crystal, space group, case, method, remark, result
Si, Fd-3m, "interstitial Hf at the Frank partial of interstitial type, Burgers vector 1/3⟨111⟩, line along ⟨110⟩, fault plane (111), core structure: 5/7 ring, with every atom fourfold, one defect per 15.4 Å of line", DFT-r2SCAN, -, "nearest-neighbor distance of Hf in bulk, q = +1 2.51 Å; Lowdin charge of Hf, bulk defect in charge state +1 0.06 e; m_Hirshfeld(Hf) in the bulk, q = +1 0.80 μ_B"
an extra Hf atom in hydrogenated amorphous silicon nitride (SiN:H) with 20% H, -, "charge +3, mean over cells' lowest sites", DFT-r2SCAN, this method missed its lab check; the glass is a bond-switching model; the guest binds to a flaw of the glass in some cells, nearest-neighbour distance from Hf 2.08 Å